First-principles data

rev-vdW-DF2 predicts that an ordered monolayer of the thiol C12H26S (R-SH → RS* + ½ H2, R = dodecyl) on bare Ag(111) (4.63 molecules per nm², 1 per cell) (remark: not checked against measurements) has a work function of the uncoated surface of 4.77 eV.
HSE06 (partly with r2SCAN force constants) + T-matrix and Boltzmann transport predicts that Cu incorporated on the B sublattice in zinc-blende boron nitride (charge state -2, free-carrier scattering neglected, defect concentration 1 × 10²⁰ cm⁻³) (remark: the same calculation in r2SCAN missed its lab check on dopants that give free carriers; the defect's scattering is probably a little low; from a small supercell, whose images affect the defect strongly) has a lattice thermal conductivity at 200 K of 549 W/(m K), a lattice thermal conductivity at 400 K of 312 W/(m K) and a lattice thermal conductivity at 600 K of 263 W/(m K).
r2SCAN+rVV10//rev-vdW-DF2 gives I loss from adsorbed MoNI$_3$ to give MoNI$_2$* and I* on β-Mo$_2$N(001) with Mo/N termination (remark: this method puts whole depositions too far uphill; the program warned about an electronic state) a reaction energy (each species adsorbed separately) of -0.48 eV.
r2SCAN meta-GGA predicts that Co on Ru's site at the I2 stacking fault on (0001) in Ru (space group P63/mmc) has a Bader charge of Co (on the site nearest the fault plane) of 0.23 e, a distance from Co to its nearest atom (on the site nearest the fault plane) of 2.631 Å, a Bader charge of Co (far from the fault) of 0.19 e, a distance from Co to its nearest atom (far from the fault) of 2.622 Å and a relaxation volume (far from the fault) of -2.2 Å³.
r2SCAN meta-GGA predicts that an O atom (bonded to 2 In and 1 Ga; 3.93 Å from the defect) at an O vacancy (charge 0; the missing O was bonded to 2 Ga and 1 Zn; nearest metals Zn at 1.5 Å, Ga at 1.5 Å, Ga at 2.6 Å, In at 3.3 Å and In at 3.8 Å) in a-InGaZnO$_4$ at a low density of 5.24 g/cm³ (remark: not checked against measurements; a learned potential made the glass; includes a lasting rearrangement of the glass; with the core hole its sign may differ) has an initial-state O 1s binding-energy shift (relative to its element's mean in the defect-free film) of -0.10 eV and an initial-state O 1s binding-energy shift (relative to the same atom without the defect) of -0.09 eV.
r2SCAN-D4//ωB97X-D3(BJ) predicts that the gas-phase dissociative electron attachment e⁻ + MoCpCl2 → MoCl2⁻ + Cp (remark: not checked against measurements) has a thermochemical threshold energy at 0 K of 1.33 eV.
ωB97M-V/SMD//B3LYP-D4 predicts that acid hydrolysis of the Si–N bond in the silicon nitride cluster model SiH(OH)$_2$-NHSiH$_3$ by H$_3$O⁺ in aqueous solution (associative pathway, 3 additional explicit waters, etchant concentration 1 mol/L) (remark: this method missed its lab check; the vibrations don't confirm a saddle; ωB97M-V's Si-N barriers are far below those from measured etch rates) has a gas-phase electronic part of the Gibbs energy barrier at 25 °C of -90.7 kJ/mol, a continuum solvation part of the Gibbs energy barrier at 25 °C of 54.9 kJ/mol, a zero-point part of the Gibbs energy barrier at 25 °C of 17.2 kJ/mol, a thermal enthalpy part of the Gibbs energy barrier at 25 °C of -3.9 kJ/mol and an entropic (-TΔS) part of the Gibbs energy barrier at 25 °C of 60.6 kJ/mol.
RPBE//rev-vdW-DF2 gives the surface reaction H$_2$O_ads + Cl_ads → HCl_ads + OH_ads on Si-terminated NiSi$_2$(111) (remark: a lower minimum lies just before the saddle) an activation barrier from the separately adsorbed reactants of 0.22 eV.